| Crystal | Symmetry | System | Method | Electron work function [eV] |
|---|---|---|---|---|
| ordered W0.5Mo0.5 | - | (111) thin film, ~7 Å thick, outermost W replaced by Nb | r²SCAN | 3.52 |
| Ni8Te(001) surface | I4/mmm, No. 139 | t_film = 5.4 Å | PBEsol | 4.87 |